{"formula": "Ga2Ti7O6", "sg": "C2/m", "case": "at 600 K", "xc": "DFT-r2SCAN", "median mean free path (MFP) of heat-conducting phonons [nm]": 18, "v_median of heat-carrying phonons [km s⁻¹]": 3.5, "median relaxation time of heat-carrying phonons [ps]": 5.0}
{"formula": "α-Y2Si2O7", "case": "electron carriers", "xc": "r2SCAN + SOC", "Seebeck coefficient at 300 K and a carrier concentration of 1e+18 cm⁻³ [μV K⁻¹]": -435, "Seebeck coefficient at 300 K and a carrier concentration of 1e+19 cm⁻³ [μV K⁻¹]": -242, "Seebeck coefficient at 300 K and a carrier concentration of 1e+20 cm⁻³ [μV K⁻¹]": -80, "Seebeck coefficient at 300 K and a carrier concentration of 1e+21 cm⁻³ [μV K⁻¹]": -18}
{"formula": "LaCu3S3", "sg": "R-3, #148", "case": "temp. 300 K", "xc": "DFT-r2SCAN", "frequency below which phonons contribute 50% of κL in 100 nm grains [cm^-1]": 46, "frequency below which phonons contribute 90% of κL in 100 nm grains [cm^-1]": 82}
{"formula": "α-SeO2", "case": "temp. 300 K", "xc": "r2SCAN+rVV10", "phonon thermal conductivity [W/m·K]": 2.4, "isotopically pure lattice thermal conductivity [W/m·K]": 2.5, "lattice thermal conductivity of a polycrystal with 100 nm grains [W/m·K]": 2.1, "thermal diffusivity of the lattice [mm²/s]": 1.1, "isochoric heat capacity per unit volume [MJ/(m³ K)]": 2.16, "heat-capacity-weighted anharmonic phonon linewidth as a percentage of frequency": 3.1}
{"formula": "C3H12NNaO8P2", "sg": "P-1, #2", "case": "free holes", "xc": "r2SCAN + SOC", "remark": "The holes are so heavy that they may hop rather than move in bands, which the calculation assumes", "Seebeck coefficient at 900 K and a carrier concentration of 1e+18 cm⁻³ [μV K⁻¹]": 736, "Seebeck coefficient at 900 K and a carrier concentration of 1e+19 cm⁻³ [μV K⁻¹]": 537, "Seebeck coefficient at 900 K and a carrier concentration of 1e+20 cm⁻³ [μV K⁻¹]": 338, "Seebeck coefficient at 900 K and a carrier concentration of 1e+21 cm⁻³ [μV K⁻¹]": 126}
{"formula": "Cs2KAgF6", "sg": "Fm-3m, #225", "xc": "DFT-r2SCAN", "rms vibrational amplitude of cesium along a single axis at T = 298 K [Å]": 0.148, "rms vibrational amplitude of potassium along a single axis at T = 298 K [Å]": 0.111, "rms vibrational amplitude of silver along a single axis at T = 298 K [Å]": 0.095, "rms vibrational amplitude of fluorine along a single axis at T = 298 K [Å]": 0.180}
{"formula": "Pd5AgP", "sg": "P4/mmm, #123", "xc": "DFT-r2SCAN", "average linear TEC at T = 100 K [×10⁻⁶ K⁻¹]": 9.5, "average linear TEC at T = 200 K [×10⁻⁶ K⁻¹]": 12.4, "average linear TEC at T = 300 K [×10⁻⁶ K⁻¹]": 13.2, "average linear TEC at T = 400 K [×10⁻⁶ K⁻¹]": 13.5, "average linear TEC at T = 500 K [×10⁻⁶ K⁻¹]": 13.7, "average linear TEC at T = 700 K [×10⁻⁶ K⁻¹]": 13.8}
{"formula": "8H-ZnS", "sg": "P63mc", "xc": "DFT-r2SCAN", "ΔHf [eV/atom]": -0.98, "lab value": "ZnS (sphalerite, F-43m): formation enthalpy = -204.1 kJ/mol (298.15 K)"}
{"formula": "HfAuIn", "sg": "F-43m, #216", "xc": "DFT-r2SCAN", "remark": "signs depend on the cell's orientation", "piezoelectric coefficient d14 [pC/N]": 3.0}
{"formula": "Nb2O3", "sg": "C2/c, #15", "case": "free holes", "xc": "r2SCAN + SOC", "remark": "The undoped crystal's own electrons and holes change the coefficient by 10 μV/K or more up to 10²¹ per cm³ at 300 K, up to 10²¹ at 600 K and up to 10²¹ at 900 K, and the second set's often at heavier doping and lower temperature too. Those values, of which some even have their sign reversed, hang on the overlap, and on giving electrons and holes the same relaxation time. r2SCAN can close a real gap. HSE06 gives these bands no gap", "Seebeck coefficient at 600 K and a carrier concentration of 1e+18 cm⁻³ [μV K⁻¹]": 0, "Seebeck coefficient at 600 K and a carrier concentration of 1e+19 cm⁻³ [μV K⁻¹]": 0, "Seebeck coefficient at 600 K and a carrier concentration of 1e+20 cm⁻³ [μV K⁻¹]": 1, "Seebeck coefficient at 600 K and a carrier concentration of 1e+21 cm⁻³ [μV K⁻¹]": 2}
{"formula": "BiS2", "sg": "P2_1, #4", "xc": "r2SCAN+rVV10 and r2SCAN", "effective LO phonon energy ħω_LO [meV]": 25}
{"formula": "BaAu2F8", "sg": "I-4, #82", "xc": "DFT-r2SCAN", "mean vibrational wavenumber of the Ba sublattice [cm^-1]": 92, "mean vibrational wavenumber of the Au sublattice [cm^-1]": 140, "mean vibrational wavenumber of the F sublattice [cm^-1]": 301}